Pb substituting for Ag in SrAgAs (P63/mmc) (1 in 8) was studied in PBE (remark: doubtful: it includes the strain energy of another functional's geometry), where its substitution energy E_sub equals 1.60 eV.